Formula & Space group & Case & Functional & Remark & Computed band gap once filled with F [eV] \\
\hline
Pm2Ac3AsS3 & P3m1 & element: F & r²SCAN+rVV10 & 4f levels left out & 0.00 \\